We ran r2SCAN on a peroxo species hosting self-trapped holes (charge state +2) in reduced-density a-InGaZnO4 (5.53 g/cm³) (on atoms within a few Å of an O site at the top of the valence band, originally bonded to Ga at 2.00 Å, Zn at 2.06 Å, In at 2.08 Å, In at 2.16 Å) (remark: a learned potential made the glass; not checked against measurements, and a related check on crystals missed; one site in one model; includes a lasting rearrangement of the glass; the holes would rather be in the valence band) and found that its (0/2+) defect level below the bottom of the conduction band is 1.67 eV and its (0/2+) defect level above the top of the valence band is -0.28 eV.

We ran LDA on Ga-substituted polar orthorhombic Hf0.5Zr0.5O2 with Ga on 12.5% of cation sites and 3.12% of the O sites vacant to compensate it ((001)-oriented film, ε = 0% (biaxial), one Hf14Zr14Ga4O62 special quasirandom structure, monodomain, x1 along the long cell axis, x3 along P referenced to fluorite) (remark: not checked against measurements) and found that its elastic constant C11 is 337 GPa, its elastic constant C22 is 369 GPa, its elastic constant C33 is 373 GPa, its elastic constant C23 is 131 GPa, its elastic constant C13 is 112 GPa and its elastic constant C12 is 139 GPa.

When the thermal ALD cycle Mo(PF3)6 / purge / H2O / purge for Mo on Mo(110) (doses: 10 Pa for 2 s then 100 Pa for 10 s, with 5 s purges) is calculated with a mean-field microkinetic model on RPBE//rev-vdW-DF2 (worse than guessing on published processes) (remark: this model missed its lab check; saturation is unsure, as dense layers rebuild the surface; no growth of Mo; that may be false, as this functional puts deposition too far uphill), the net Mo growth per cycle at 100 °C is 0.00 atoms/nm² and the net Mo growth per cycle at 200 °C is 0.00 atoms/nm².

When a C atom (bonded to 3 H and Pt; one of 2 alike) of intact adsorbed Pt(MeCp)Me3 on (0001) face of ruthenium with 25% of its hcp hollows filled by oxygen in a 2×2 superstructure (surface coverage 0.99 nm⁻²) is calculated with r2SCAN ΔSCF on r2SCAN+rVV10 geometries (remark: not checked against measurements; partly dissociated, with a bond stretched by over 18%), the C 1s BE shift (adsorbate-free surface WF added, ref. C bonded to 3 H and Pt in MeCpPtMe3 gas) is -0.12 eV, the initial-state part of the C 1s shift (relative to C bonded to 3 H and Pt in gaseous Pt(MeCp)Me3, after adding the adsorbate-free surface's work function) is 1.68 eV and the final-state (screening) part of the C 1s shift (relative to C bonded to 3 H and Pt in gaseous Pt(MeCp)Me3, after adding the adsorbate-free surface's work function) is -1.80 eV.

When a top Hf atom (originally bonded to 4 O and 3 Cl) carrying 1 acac (the surface has 1 Cl fewer) on m-HfO2(-111) chlorinated to 9.2 Cl per nm² (1.31 nm² surface cell) is calculated with r2SCAN+rVV10 (remark: includes the strain of a crowded layer), the Bader charge of the Hf atom is 2.60 e, the total Bader charge on the ligands is -0.55 e, the outward shift of the Hf atom is 3.72 angstrom, the shortest Hf-surface bond distance, d_min is 2.47 angstrom and the number of surface atoms still bonded to the Hf atom is 3.

When the gas-phase dissociation B(CH2Ph)Cl2⁻ → BCl2 + CH2Ph⁻ is calculated with ωB97M-V//ωB97X-D3(BJ) (remark: not checked against measurements), the dissociation energy D_0 is 3.38 eV.

When the reaction O-AlMe2* + H2O + H2O → O-AlMe(OH)* + CH4 + H2O (co-reactant's ligand exchange; following O-H* + AlMe3 → O-AlMe2* + CH4; the grafted Al is bonded to one O and one OH of the surface) on α-cristobalite SiO2(101) with 4.9 single silanols per nm² (1.63 nm² cell) is calculated with r2SCAN+rVV10 (remark: not checked against measurements; other bonds change too), the pre-reaction co-adsorption energy of both molecules, negative for binding is -1.53 eV.

We ran r2SCAN+rVV10 on the reaction Si-O + NH3 → Si-NH2 + H-O of one molecule with one Si-O bond in amorphous phase of Si2N2O (single representative site, Si-O length 1.61 Å, attacked Si coordination 3 O + 1 N, leaving O coordination 2 Si, Si-O-Si angle 122 deg, intact molecule beside the bond) (remark: a learned potential made the glass; other bonds change too) and found that its distance of the departing oxygen atom from the attacked silicon atom is 1.60 angstrom, its internuclear distance r between the attacked silicon and the nitrogen of the attacking molecule is 2.92 angstrom, its N(molecule)–H(transferred) distance is 1.03 angstrom and its O···H distance (leaving atom to transferred atom) is 2.61 angstrom.

When pentanenitrile adsorbed on a-Al2O3 with an OH site density of 7.2 sites/nm² (1.11 nm² supercell) is calculated with HSE06-D3(BJ)//r2SCAN+rVV10 (remark: not checked against measurements; one patch of a glass that a learned potential made; the slab has a lower form), the molecular adsorption energy (negative if bound) is -1.17 eV.

We ran rev-vdW-DF2//r2SCAN+rVV10 on the reaction H(g) → H(surface) on H-covered Cu(111) at a coverage of 4.6 H atoms/nm², starting from the clean surface (0.66 nm² surface cell) (remark: r2SCAN+rVV10 missed its lab check) and found that its average reaction energy from zero to this coverage is -2.64 eV.

We ran r2SCAN+rVV10 on an unsupported 6-cation-layer Hf0.5Zr0.5O2 (-101) slab cleaved from the monoclinic P21/c phase (alternating Hf and Zr planes, bare surfaces) (remark: this method missed its lab check) and found that its interlayer relaxation between cation layers 1 and 2 relative to the bulk (numbered from the surface, averaged over both faces) is -12.4 %, its interlayer relaxation between cation layers 2 and 3 relative to the bulk (numbered from the surface, averaged over both faces) is -8.1 % and its interlayer relaxation between cation layers 3 and 4 relative to the bulk (numbered from the surface, averaged over both faces) is 3.5 %.

We ran r2SCAN+rVV10 on rescaled rev-vdW-DF2 geometries on substitutional Ni at the Si site 1.4 Å below the Si-terminated (011) surface of MnP-type RhSi (indices refer to a cell with b < a < c) (remark: the same calculation in rev-vdW-DF2 missed its lab check on pure metals) and found that its substitutional formation energy referenced to ferromagnetic solid Ni and to solid Si is 2.71 eV and its segregation energy relative to the equivalent site 4.2 Å below the surface (negative if this site is favored) is -0.17 eV.

When the etch step (*Ge)SiCl3 + *Ge-Cl → *Ge-*Ge + SiCl4(g) (SiCl4 leaving, with a neighbour's Cl; once the site has reacted with 2 Cl2; Ge in place of three of the site's Si neighbours) on Cl-terminated Si(100)-(2×1), one Cl per dimer atom (1.18 nm² surface cell) is calculated with r2SCAN+rVV10 (remark: not checked against measurements; includes the strain of a crowded layer), the reaction energy to the separated products, at the best site found is -1.47 eV.

We ran r2SCAN on interstitial Al in 3C-carborundum (charge state +3) and found that its Al self-force constant (same in all directions) is 31.2 eV/Å².

When tetragonal CaAg2Ge2 (I4/mmm) is calculated with RPBE (remark: not checked against measurements), the EPC constant λ is 0.342, the λtr (∥ a) is 0.336, the λtr along the c axis is 0.309 and the logarithmic average phonon frequency ω_log is 11.1 meV.

When the reaction RuO4 → RuO3* + O* (dissociative adsorption) on W(110) clean surface (1.13 nm² surface cell) is calculated with r2SCAN+rVV10 (remark: a structure isn't fully relaxed; other bonds change too; the saddle covers only a later part of the step), the Bader charge of reacting W (TS) is 0.66 e, the Bader charge of reacting Ru (TS) is 1.02 e and the Bader charge of reacting O (TS) is -1.09 e.

We ran r2SCAN-D4//ωB97X-D3(BJ) on the gas-phase dissociative ionization e⁻ + Mo(NtBu)2(OH) → Mo(NtBu)(OH)⁺ + NtBu + 2 e⁻ (remark: not checked against measurements) and found that its minimum energy thermochemically required for the reaction at 0 K is 11.35 eV.

When MoOI3 adsorbed on the Si-terminated (10-11) surface of hexagonal MoSi2 is calculated with detailed balance with unit sticking on r2SCAN+rVV10//rev-vdW-DF2 (remark: the same calculation in rev-vdW-DF2 missed its lab check on binding energies; the surface itself rearranges), the log10(kd/s⁻¹) for desorption at 200 °C is -21.0, the log10(kd/s⁻¹) for desorption at 300 °C is -14.0 and the log10(kd/s⁻¹) for desorption at 400 °C is -9.1.

When La2Al2I (P63/mmc) (r2SCAN structure) is calculated with r2SCAN + Boltzmann transport with a constant mean free path (remark: this method missed its lab check; without dispersion, so weakly bound layers or chains may lie too far apart; the mean Hall coefficient's sign depends on the scattering that is assumed; so anisotropic that a polycrystal's value can lie far from the mean), the ordinary low-field Hall coefficient RH for B ∥ a at 295 K (negative for electrons) is 1.77 ×10⁻¹⁰ m³/C, the low-field ordinary Hall coefficient RH at 295 K for B ∥ c is -3.35 ×10⁻¹⁰ m³/C and the low-field ordinary Hall constant at 295 K, averaged over field directions (positive if hole-like) is 0.061 ×10⁻¹⁰ m³/C.

We ran r2SCAN+rVV10 on atomic F on GaN(0001) with OH on 75% and H2O on 25% of the top Ga atoms (coverage of 0.95 nm⁻²) (remark: the slab has an unscreened polarization field; the surface is metastable, as it has a lower form; a bond of the surface opens) and found that its shortest bond from adsorbate F to surface Ga is 1.88 angstrom and its shortest H···F hydrogen-bond distance (surface O-H donor) is 1.96 angstrom.

When the gas-phase reaction SiOF⁻ → SiF + O⁻ is calculated with ωB97M-V//ωB97X-D3(BJ) (remark: not checked against measurements), the dissociation energy D_0 is 7.12 eV.

We ran TASK on a Ge vacancy near the pseudomorphic Si0.75Ge0.25/Si(001) interface (distance into Si0.75Ge0.25 from interface 1: 3.4 Å, first coordination shell of 2 Ge and 2 Si) (remark: one site in one model; includes a wider rearrangement of the stack; the same calculation in HSE06 missed its lab check) and found that its ε(0/-1) − E_VBM, Si0.75Ge0.25 is 0.28 eV and its ε(-1/-2) − E_VBM, Si0.75Ge0.25 is 0.52 eV.

When the etch step (*N)2(*NH)Si(NH2) + H2O(g) → (*N)2(*NH)Si(OH) + NH3(g) (H2O replacing NH2) on amorphous Si3N4 with 4.3 NH2 and 4.3 NH per nm² (at the Si that starts bonded to N at 1.71, N at 1.71, N at 1.81 and N at 1.85 Å, whose 1.71 Å bond breaks, 1.16 nm² cell) is calculated with r2SCAN+rVV10 (remark: one patch of a glass that a learned potential made; one site of one small amorphous model; the surface is metastable, as it has a lower form), the slab valence band maximum (VBM) including surface states, relative to vacuum, before reaction is -4.52 eV and the E_LUMO − E_vac of the slab before reaction is -0.78 eV.

We ran HSE06 on 1T-ZrSe2 (monolayer, free-standing), defect: Ti adatom (remark: such sites, shapes and spins missed their lab check) and found that its Bader charge on Ti (q = -2) is 1.13 e.